DFT results

TaCo₂Al intermetallic (Fm-3m), Fe_Al, substitution level 1/8 by DFT-r2SCAN → density of states within about 0.4 eV of the Fermi level 0.220 states/eV per atom, spin polarisation near the Fermi level 90.65 %, net spin moment of the cell 21 μB, largest spin moment on one atom 3.280 μB
indium gold germanide (InAu₇Ge₂) (I4/mmm), Ni_Au (4-fold site), 14.3% Ni doping by DFT-HSE06 → density of states within about 0.4 eV of the Fermi level 0.299 states/eV per atom
dhcp aluminum (P6₃/mmc) by DFT (LDA) → density of states within about 0.4 eV of the Fermi level 0.390 states/eV per atom
Mo₃Ti₃Ge₂Si (P31m), neutral Vac_Mo, 27-atom host supercell by DFT-PBEsol → density of states within about 0.4 eV of the Fermi level 0.736 states/eV per atom